First-principles data

At the one-shot HSE06 on r2SCAN+rVV10 orbitals and geometries level, an unsupported (101) nanosheet comprising 5 cationic layers of t-HfO2 (P42/nmc) (indexed in a 3.6 × 3.6 × 5.2 Å basis, double-sided HCl adsorption, 3 per side per 45 Å² cell) (remark: not checked against measurements; it may have no barrier to the lower form; only metastable) shows a surface energy (mean of both faces, relative to the crystal and free HCl at 0 K) of 0.02 J/m², an energy relative to the bulk monoclinic (P21/c) phase and free HCl at 0 K of 160.2 meV per cation and an energy change from the bare film (per HCl taken up, negative if favorable) of -1.103 eV.
At the PBEsol on r2SCAN+rVV10 geometries level, an unsupported (100) nanosheet comprising 8 cationic layers of t-ZrO2 (P42/nmc) (indexed with a = 3.6 Å, b = 3.6 Å, c = 5.2 Å, 2 × (O → 2 F) per 37 Å² surface cell on each side) (remark: not checked against measurements) shows a surface energy (mean of both faces, relative to the crystal and free HF and H2O at 0 K) of -0.41 J/m², an energy relative to the bulk monoclinic (P21/c) phase and free HF and H2O at 0 K of -40.7 meV per cation, an energy of the crystal that it was cut from relative to the bulk monoclinic (P21/c) phase of 78.7 meV per cation and a magnitude of the difference between its faces' vacuum levels of 0.00 eV.
According to PBEsol on r2SCAN+rVV10 geometries, a free-standing (101) film of 8 cation layers cut from polar orthorhombic (Pca21) Hf0.5Zr0.5O2 (polar axis c, Hf and Zr in alternate planes, at -1.5% biaxial strain, with 1 × (OH⁻ added on the positive face and H⁺ added on the negative face) per 36 Å² cell) (remark: not checked against measurements) has a surface energy (mean of both faces, relative to the equally strained crystal and free H2O at 0 K) of 1.13 J/m², an energy relative to the bulk monoclinic (P21/c) phase without strain and free H2O at 0 K of 386.5 meV per cation and an energy of the equally strained crystal that it was cut from relative to the bulk monoclinic (P21/c) phase without strain of 70.5 meV per cation.